First-principles data

| Formula | System | Theory | Remark | Result |
|---|---|---|---|---|
| Mo on InGaP2(001) | - | r2SCAN with HSE06 band edges | this method failed a lab check: a barrier's change between two contacts on one III–V crystal; this method failed a lab check: a barrier's change between two nitrides or other such compounds on Si or Ge | Schottky barrier to the conduction band 0.99 eV; Schottky barrier to the valence band 0.74 eV |
| Ti2AlN on 3C-SiC(110) | - | r2SCAN with HSE06 band edges | this method failed its lab check | Schottky barrier to the conduction band 0.52 eV; Schottky barrier to the valence band 1.71 eV |
| film of aluminum(001) on gallium oxide (010) (β-gallia structure) | - | r2SCAN+rVV10 with HSE06 band edges | - | Schottky barrier to the conduction band 0.25 eV |
| amorphous Hf0.7Ta0.3O2.15 on Ge | - | r2SCAN with hybrid band edges | a learned potential made the glass; this method failed its lab check | conduction-edge offset (Hf0.7Ta0.3O2.15 relative to Ge) 2.142 eV; valence-edge offset (hole barrier) 2.997 eV |
| gallium arsenide (001) contacted by dinickel germanide | - | r2SCAN with HSE06 band edges | this method failed a lab check: a barrier's change between two contacts on one III–V crystal; this method failed a lab check: a barrier's change between two nitrides or other such compounds on Si or Ge | Schottky barrier to the conduction band 0.61 eV; Schottky barrier to the valence band 0.61 eV |
| 4H-SiC(000-1) contacted by scandium arsenide | - | r2SCAN with HSE06 band edges | this method failed its lab check | Schottky barrier to the conduction band 2.45 eV; Schottky barrier to the valence band 0.68 eV |
| InGaAs2(001) contacted by ScSn2 | - | r2SCAN with HSE06 band edges | this method failed its lab check | Schottky barrier to the conduction band -0.46 eV; Schottky barrier to the valence band 0.98 eV |
| Al_Ge substitutional impurity at the TiGe2(010)∥Ge(001) interface | 1.24 × 10¹⁴ atoms per square centimeter | hybrid DFT (HSE06) | an idealized interface; the same calculation in r2SCAN failed its lab check | Φ_Bn 0.70 eV; Schottky barrier height to p-type material, φ_Bp 0.05 eV |
| NbPd3 on AlGaN2(000-1) | - | r2SCAN with HSE06 band edges | this method failed its lab check | Schottky barrier to the conduction band 2.18 eV; Schottky barrier to the valence band 2.00 eV |
| Ge in place of Ga at the interface of Pt(001) on GaN(0001) | 1.42×10¹⁴ per cm² | hybrid DFT (HSE06) | the cell has a built-in field; a lone dopant may differ; an idealized interface; the same calculation in r2SCAN failed its lab check on Si and Ge | Φ_Bn 1.85 eV; Schottky barrier height to p-type material, φ_Bp 1.35 eV |
| gallium arsenide (110) contacted by Au2Ga | - | r2SCAN with HSE06 band edges | this method failed its lab check | Schottky barrier to the conduction band 0.92 eV; Schottky barrier to the valence band 0.30 eV |
| AlGaN2(0001) contacted by vanadium disilicide | - | r2SCAN with HSE06 band edges | this method failed its lab check | Schottky barrier to the conduction band 1.35 eV; Schottky barrier to the valence band 2.83 eV |